Calculated properties

DFT-PBEsol gives a neutral native Pd interstitial (Pd_{i}) in PdS8Ti4 (space group C2/m) (relative to the pure elements, supercell of 26 atoms) a formation enthalpy of -0.18 eV.